Computed values

* Si4O5N2-on-silicon system with (001) substrate orientation, O atom (bonded to 2 Si at 1.68 Å with an angle of 145°; 3.7 Å from the defect's centre; 2.7 Å into the amorphous Si4O5N2 from the interface) at interstitial H (charge +1; 4.9 Å into the amorphous Si4O5N2 from the interface) in a stack: HSE06 ΔSCF (remark: atoms' shifts narrowly missed their lab check; one small model of the interface) O 1s CLS vs. the same atom with the defect absent 0.47 eV
* V + Ta system (two neutral atoms in free space), most stable electronic state found: scalar-relativistic r²SCAN energy gap between the two lowest electronic configurations found at 1.6 Å 0.48 eV, energy gap between the two lowest electronic configurations found at 1.8 Å 0.31 eV, energy gap between the two lowest electronic configurations found at 2 Å 0.17 eV
* Ru(0001) with one hcp-bound O atom per four top-layer Ru atoms (2×2 periodicity), F atom (in a molecule with no bond to the surface; bonded to Cl; F-Cl 1.67 Å) of intact adsorbed ClF3, surface coverage 0.99 nm⁻²: r²SCAN on r²SCAN+rVV10 geometries (remark: partly dissociated, with a bond stretched by over 18%; at best metastable, as a reacted form is lower; a charge-transfer final state, so the main line may lie higher) Bader charge of F with the core hole (hole charge included) 0.04 e, gain in QTAIM electron population of the adsorbate due to the core hole (exaggerates the charge transfer) 0.94
* amorphous SiO2 with 4.1 OH per nm², reaction W(CO)6 → W(CO)5* + CO at a full inhibitor layer of (dimethylamino)trimethylsilane (bound by SiMe3(NMe2) + H* → SiC3H9* + C2H7N; 2.8 per nm²), less one molecule per cell,, 1.45 nm² cell: r²SCAN+rVV10 (remark: not checked against measurements; one patch of a glass that a learned potential made; the slab has a lower form) ΔETS (vs. separated reactants) 1.07 eV, barrier height measured from the adsorbed state 1.68 eV, ETS(inhibited) − ETS(uninhibited), each at its best site 0.48 eV, energy change of reaction from isolated reactants to adsorbed products 0.71 eV, ΔE, separated reactants → separated products 0.88 eV
* gas-phase silylation Ru(EtCp)(dmpd) + SiH4 → Ru(EtCp)(SiH3) + Hdmpd, Hdmpd: 2,4-dimethyl-1,3-pentadiene, dmpd: 2,4-dimethylpentadienyl: ωB97X-D3(BJ) length of the reacting Ru–C bond in the first reactant 2.13 Å, MBO(Ru–C) for the reacting bond in the first reactant 2.96, Ru partial charge in the first reactant (Hirshfeld scheme) 0.34 e, H–Si bond length (reacting bond, second reactant) 1.48 Å, Mayer bond index for the H-Si bond that reacts in the second reactant 0.96
* an O vacancy with added H near the interface of amorphous Al2O3 on amorphous InGaZn4O7, 6.4 Å into the amorphous InGaZn4O7 from interface 1: HISS (remark: one site in one model; a lower structure may be missing; the passivant doesn't stay bonded at the defect; includes a wider rearrangement of the stack; not checked against measurements) reaction energy of passivation with H2 as the atomic reservoir, EF at midgap of amorphous InGaZn4O7 (negative if exothermic) -1.98 eV
* amorphous In-Zn oxide (In:Zn = 1:3), Zn atom (bonded to 4 O; 3.54 Å from the defect) at interstitial H (charge +1; as a hydroxyl; nearest metals Zn at 2.5 Å, In at 2.6 Å, Zn at 2.6 Å, Zn at 2.6 Å and Zn at 2.6 Å): DFT (r2SCAN) (remark: not checked against measurements; a learned potential made the glass; without the cell's charged background, about 0.2 eV higher per unit of positive charge; with the core hole its sign may differ) Zn 1s XPS binding energy shift (initial-state approximation) referenced to the mean of all Zn sites in the defect-free film 0.10 eV, Zn 1s BE shift (initial state only, same atom, defective minus pristine) 0.01 eV
* bare W(110) surface, pentanenitrile adsorbed, cell footprint 1.13 nm²: transition-state theory on r²SCAN+rVV10 activation energy for molecular desorption from the Arrhenius equation at 250 °C 4.12 eV, log10 of the desorption prefactor of the molecularly adsorbed species in s⁻¹ at 250 °C 19.0, 150 °C rate constant for desorption as the intact molecule, as log10(k/s⁻¹) -30.2, 250 °C rate constant for desorption as the intact molecule, as log10(k/s⁻¹) -20.7, 350 °C rate constant for desorption as the intact molecule, as log10(k/s⁻¹) -14.4, 450 °C rate constant for desorption as the intact molecule, as log10(k/s⁻¹) -9.8
* HfCp(NMe2)3 adsorbed on chlorinated rutile TiO2(110), with 2.6 terminal Cl and 2.6 bridging Cl per nm², adsorbed without dissociation, 0.87/nm²: r²SCAN+rVV10 (remark: not checked against measurements; the gap nearly closes, so it's sensitive to the cell and method; depends on the slab's thickness) E_ads (negative for stable adsorption) -1.34 eV
* Ti-doped monoclinic ZrO2 (P21/c) with 12.5% of cation sites substituted, lattice-matched to the polar phase's (111) plane under 0% biaxial strain, own minimum-energy orientation, cation disorder from a single Zr28Ti4O64 SQS: r²SCAN+rVV10 (remark: the monoclinic phase is strongly distorted) average AIM (Bader) charge of Ti 2.36 e, average AIM (Bader) charge of Zr 2.69 e, average AIM (Bader) charge of O -1.32 e
* 1L WS2 covered by amorphous HfO2, Hf atom (bonded to 7 O at 2.09 to 2.32 Å; 5.5 Å into the amorphous HfO2 from the interface) in a stack: HSE06 ΔSCF on HSE06+D3(BJ) geometries (remark: atoms' shifts narrowly missed their lab check; one small model of the interface; the frozen core made Hf's shifts 21% too large in test molecules) Hf 4f CLS vs. mean BE inside a-HfO2 0.33 eV
* amorphous InGaO_x (In/Ga = 1/1), In atom (bonded to 6 O at 2.10 to 2.40 Å), undefected host, quenched structure no. 4: HSE06 on r²SCAN geometries (remark: such values missed their lab check, which had only other elements; a learned potential made the glass) ¹¹⁵In nuclear quadrupole coupling constant (C_Q) 167 MHz